Computed values

- near-interface carbon interstitial in SiO2/4H-SiC(1-100), 4H-SiC side of interface 2, 6.2 Å deep, C_1Si_2 in the +2 state, Si_4 in the -2 state: TASK (remark: one site in one model; the same calculation in HSE06 missed its lab check) Hubbard U of the defect level, U_eff, with q = +1 as the middle charge state 0.61 eV